The reaction AsCl3(g) → AsCl2* + Cl* (dissociative adsorption; the two halves go to the two atoms of one dimer) at whichever two nearby dimer atoms give the lowest path (bare Ge and bare Ge) on clean Ge(001)-(2×1) (2.56 nm² surface cell) was studied in rev-vdW-DF2//r2SCAN+rVV10 (remark: not checked against measurements), where its E_ads of the unreacted molecule (negative = bound) equals -0.56 eV and its reaction energy from separated reactants to product equals -2.15 eV.
The reaction O-H* + Si2Cl6 → O-SiCl3* + SiHCl3 (first ligand exchange; SiCl3 = trichlorosilyl) on a-SiO2 surface with an areal OH density of 4.1 × 10¹⁴ cm⁻² (1.45 nm² supercell) was studied in HSE06-D3(BJ)//r2SCAN+rVV10 with a ωB97M-V cluster correction (remark: not checked against measurements; one patch of a glass that a learned potential made), where its binding energy of the reactant to the surface (negative if bound) equals -0.89 eV, its energy of reaction ΔE_r (reactants and products both separated) equals -1.60 eV, its energy of the adsorbed products relative to the separated reactants, prior to desorption equals -2.36 eV and its energy of desorption of the volatile reaction product equals 0.76 eV.
Within RPBE//r2SCAN+rVV10, the reaction O-H* + Ta(NMe2)5 → O-Ta(NMe2)4* + HNMe2 (first ligand exchange) on Si(100)-2×1 surface with one OH and one H per dimer and all OH groups aligned on one side of the row (1.18 nm² supercell) (remark: not checked against measurements) is found to have a binding energy of the reactant to the surface (negative if bound) of 1.36 eV, an energy of reaction ΔE_r (reactants and products both separated) of -0.25 eV, a reaction energy from separated reactants to separated products at the most favorable site found of -0.51 eV, an energy of the adsorbed products relative to the separated reactants, prior to desorption of 0.22 eV and an energy of desorption of the volatile reaction product of -0.47 eV.
The etch step (*Ge)(*Si)GeCl2 + H(g) → (*Ge)GeHCl2 + *Si• (H• breaking the Ge-Si back bond, from the Ge side; once the site has reacted with 1 Cl2) on (100) surface of Si0.5Ge0.5 in the 2×1 reconstruction with one Cl at each end of every dimer (at a site with one Ge that starts bonded to Cl at 2.18, Cl at 2.27, Si at 2.44 and Ge at 2.52 Å, whose 2.44 Å bond breaks, 1.22 nm² cell) was studied in HSE06-D3(BJ)//r2SCAN+rVV10 (remark: not checked against measurements; includes the strain of a crowded layer; one random arrangement of the alloy), where its adsorption energy ΔE_ads of the unreacted species (more negative = more strongly bound) equals -0.02 eV, its product energy relative to the separated reactants equals -1.39 eV and its reaction energy at the most favourable site found (product relative to separated reactants) equals -1.96 eV.